Computed values

We ran PBEsol on ordered Ta$_{0.5}$Nb$_{0.5}$P in #44 (remark: without LO-TO splitting) and found that its maximum zone-center phonon frequency (no LO-TO splitting) is 400 1/cm.
We ran PBEsol on BAlAsBi in #160 (remark: without LO-TO splitting) and found that its maximum zone-center phonon frequency (no LO-TO splitting) is 600 1/cm.
When CaSbCl in #69 is calculated with PET-MAD-S 1.6 (machine-learned potential) (remark: without LO-TO splitting), the maximum zone-center phonon frequency (no LO-TO splitting) is 258 1/cm.
When 1T-HfSe2 in P-3m1 (-1.5% uniaxial strain along [11-20], other dimensions held) is calculated with rev-vdW-DF2 (remark: without LO-TO splitting), the maximum zone-center phonon frequency (no LO-TO splitting) is 227 1/cm.